Computed values

When CaPdSi (calcium palladium silicide) (P2$_1$/c) (r2SCAN structure, axes b < a < c) is calculated with LAK + Boltzmann transport with a constant mean free path (remark: not checked against measurements), the [ρ(B) − ρ(0)]/ρ(0) (orbital, B ⊥ J, mean of three axes, Bλ = 100 T nm) is 1.6 %, the [ρ(B) − ρ(0)]/ρ(0) (orbital, B ⊥ J, mean of three axes, Bλ = 1000 T nm) is 46 %, the orbital LMR at B × MFP = 100 T nm (mean of three axes) is 0.77 % and the orbital LMR at B × MFP = 1000 T nm (mean of three axes) is 18 %.
When Sc-doped m-ZrO$_2$ (P21/c), 6.25 cat% Sc, with 1.56% compensating O vacancies (clamped to the polar phase's (001) plane at +1% biaxial strain, in its own lowest orientation, one quasi-random Zr30Sc2O63 cell) is calculated with GGA-PBEsol (remark: not checked against measurements), the shortest axis of the pseudocubic unit cell is 5.100 angstrom, the second-longest pseudocubic lattice parameter is 5.249 angstrom and the pseudocubic long-axis length is 5.299 angstrom.
When the reaction Ru(chd)(CO)2* + H2 → RuH(CO)2(chd·H)* (and then RuC8H10O2 leaves to the gas) on amorphous Si3N4 with 4.3 NH2 and 4.3 NH per nm², carrying the product of Ru(chd)(CO)3 → Ru(chd)(CO)2* + CO (1.16 nm² cell, gas at 10 Pa) is calculated with transition-state theory on optB88-vdW//r2SCAN+rVV10 (remark: not checked against measurements; an upper limit; its edge-sharing tetrahedra may be unusually reactive; one patch of a glass that a learned potential made; the slab has a lower form), the log10 of net reaction events per site per second at 150 °C, disregarding competing reactions is -4.8, the log10 of net reaction events per site per second at 250 °C, disregarding competing reactions is -3.1, the log10 of net reaction events per site per second at 350 °C, disregarding competing reactions is -2.0 and the log10 of net reaction events per site per second at 450 °C, disregarding competing reactions is -1.2.
When ZrNi$_2$Al$_5$ intermetallic (I4/mmm) is calculated with r2SCAN+SOC + Boltzmann transport (remark: the same calculation in r2SCAN missed its lab check), the electrical resistivity due to phonon scattering at 295 K, current along a is 11.0 μΩ cm, the ρ$_c$(295 K), phonon-limited is 25.4 μΩ cm and the average electrical resistivity over crystal directions at 295 K, phonon scattering only is 13.6 μΩ cm.
When interstitial Ni in wurtzite GaN (P63mc) (net spin 2 μB at charge +2 and 1 μB at charge +1) is calculated with DD-r2SCAN (remark: one vibration describes it poorly; such barriers missed their lab check, and real ones can be far lower), the ΔE$_b$ for electron capture, q = +2 (classical, from potential energy curves along the configuration coordinate) is 0.94 eV, the nonradiative electron capture barrier in the Marcus approximation, charge state +2 before capture is 0.22 eV, the classical h⁺ capture barrier (CCD curve crossing, q$_{initial}$ = +1) is 0.11 eV and the Marcus-theory energy barrier to hole capture, initial charge +1 is 0.10 eV.
When a pair of neutral N and Hf atoms in vacuum (lowest electronic state found, relative to the separate atoms) is calculated with scalar-relativistic LDA (remark: not checked against measurements), the V(r = 0.2 Å) is 8002.4 eV, the V(r = 0.25 Å) is 4866.5 eV, the V(r = 0.3 Å) is 3161.7 eV, the V(r = 0.35 Å) is 2122.0 eV, the V(r = 0.4 Å) is 1459.6 eV and the V(r = 0.45 Å) is 1031.4 eV.
When Ru-site W (WRu) in CsCl-type RuAl is calculated with GGA-PBEsol (remark: not checked against measurements), the Ω$_{rel}$ is 4.2 Å^3, the strain derivative of the formation energy under tensile biaxial strain in the (001) plane is -61 meV/% and the strain derivative of the defect formation energy under uniaxial tension along [100] is -21 meV/%.
When an O atom (bonded to 2 In, 1 Ga and 1 Zn; 3.73 Å from the defect) at an O vacancy (charge +2; the missing O was bonded to 3 In; nearest metals In at 2.1 Å, In at 2.4 Å, In at 2.5 Å, Ga at 3.1 Å and Zn at 3.5 Å) in amorphous In-Ga-Zn oxide (In:Ga:Zn = 5:1:3) is calculated with r²SCAN (remark: such values missed their lab check; a learned potential made the glass), the C_Q(¹⁷O) is -2.09 MHz and the EFG tensor asymmetry is 0.89.
When the aqueous cleavage of the Si-H bond of Si(OSiH3)(SiH3)2-H (a cluster model of silicon's native oxide) by F⁻ (3 further explicit waters, etchant at 1 mol/L, associative path) is calculated with PBE0-D3(BJ)/SMD//B3LYP-D4 (remark: this method missed its lab check), the free energy of the pre-reaction complex with respect to the isolated reactants at 25 °C is 27.1 kJ/mol, the ΔG of the adduct intermediate with respect to the separate reactants at 25 °C is 33.4 kJ/mol, the ΔG(separated reactants → TS2) for Si–H bond cleavage with transfer of H at 25 °C is 81.6 kJ/mol and the ΔG of the product complex vs. separated reactants (25 °C) is -28.3 kJ/mol.
We ran r2SCAN ΔSCF on r2SCAN+rVV10 geometries on an I atom (in HfI3; bonded to Hf) of reacted HfI4 (split into HfI3 (on Hf and O) and I (on Hf)) on hydroxylated ($\bar{1}$11) face of monoclinic-phase HfO$_2$ bearing 2.3 terminal and 2.3 bridging OH groups per square nanometer (coverage 0.76 per nm²) (remark: its lab check passed, but had no case like this; other products may be lower) and found that its I 3d5/2 BE (vs. E$_{vac}$ of the adsorbate-free surface, one-point calibration to experiment) is 624.24 eV.
When Zr solute at the fcc Rh Σ5 (001) twist grain boundary (one solute atom per 0.72 nm²) is calculated with GGA-PBEsol (remark: only its sign in r2SCAN was checked against measurements), the change in ideal work of separation per segregant atom, Rice-Wang thermodynamic model, segregant at its most favourable site on either fracture surface (negative if embrittling) is 0.05 eV.
We ran PBEsol (partly with r2SCAN force constants) + T-matrix and Boltzmann transport on B-site C (CB) in c-BN (charge -1, C relaxed off the site, no free-carrier scattering, 1e20 defects/cm³, 300 K, relaxation-time approximation) (remark: the same calculation in r2SCAN missed its lab check on dopants that give free carriers; the defect's scattering is probably a little low) and found that its vibrational frequency below which modes carry 50% of the phonon heat flux is 7.0 THz and its phonon MFP at 50% thermal conductivity accumulation is 440 nm.
When [Zn(C$_7$H$_5$O$_2$)(H$_2$O)$_5$]+ in water (octahedral, singlet, ligand bound by 1 carboxyl O; ligand, in any protonation state: benzoate) is calculated with B3LYP-D4/C-PCM with 12 explicit outer waters, the mean Zn–O_carboxyl distance is 2.100 angstrom, the ⟨r(Zn–OH2)⟩ is 2.147 angstrom, the number of H-bonds donated to outer-shell waters is 9 and the number of H-bonds accepted by the solute from the outer waters is 4.
We ran BEEF-vdW on rev-vdW-DF2 geometries on an ordered monolayer of the thiol C18H38S (R-SH → RS* + H*, R = octadecyl, H* on a surface anion) on bare rutile SnO2(110) (2.33 molecules per nm², 1 per cell) (remark: not checked against measurements; sensitive to the slab's thickness) and found that its SAM formation energy per molecule vs the unfunctionalized surface and gas-phase precursor (negative if exothermic) is -2.65 eV.
When an ordered monolayer of the phosphonic acid C6H6F9O3P (R-PO(OH)2 → RPO3H* + H*, R = 1H,1H,2H,2H-perfluorohexyl, H* on a surface anion) on adsorbate-free Cu$_2$O(111) is calculated with BEEF-vdW on rev-vdW-DF2 geometries (remark: this kind of calculation missed its lab check; a non-stoichiometric surface may be more stable; at one density or more, includes a rearrangement of the surface; at one density or more, a proton has passed between the heads, so the equation gives their average form; at one density or more, protons moved, so the layer isn't quite the equation's product), the molecular areal density of lowest energy per molecule (candidates 1.61, 2.15 and 3.23) is 3.23 molecules/nm².
We ran PBE0-D3(BJ) on r2SCAN+rVV10 geometries on the reaction Al-O + NH3 → Al-NH2 + H-O of one molecule with one Al-O bond in amorphous-phase Al$_2$O$_3$ (at one 1.91 Å bond picked as typical, with the attacked Al bonded to 5 O, and the leaving O to 4 Al at angles of 91°, 92° and 156° to the bond) (remark: the same calculation in r2SCAN+rVV10 missed its lab check on reaction energies; a learned potential made the glass; other bonds change too; the search is unsure in glasses with a metal; the attacked bond doesn't fully break) and found that its net reaction energy E$_{rxn}$ (reference: molecule in vacuum and empty glass matrix, negative values favorable) is 2.00 eV.